Calculated properties

At the ωB97X-D3(BJ) level, the gas-phase reaction MoH2Cp2 + Si(O)(OSiH3)2 → MoH(OSiH(OSiH3)2)Cp2 (second reactant: a molecular model of a silanone, which is an Si=O; surface modeled: silica) shows a reaction entropy at 298 K and 1 bar of -199.0 J/(mol K) and a zero-point contribution to the reaction enthalpy of 11.0 kJ/mol.